Calculated properties

Crystal  Space group  System  Functional  Remark  Result
molybdenum ditelluride  -  sheet, -1% equibiaxial in-plane strain  MACE-MPA-0 (machine-learned potential)  -  energy relative to the unstrained cell 2.859 meV/atom; mean in-plane stress, positive in tension -1.267 N/m
monoclinic Cd1 Mg1 O6 Zn4  #10  -  MACE-MPA-0 (machine-learned potential)  without LO-TO splitting  highest zone-center phonon frequency 529 cm-1
monoclinic Ge2 Hf1 O8 Ti1  #12  -2% equibiaxial strain in (010)  PET-OMat-S (machine-learned potential)  -  volume 10.5 Å³/atom
rhombohedral Bi1 Fe2 O6 P1  #160  nonmagnetic calculation  PBEsol  -  density 6.211 g/cm³; mean distance to the nearest neighbour 1.756 Å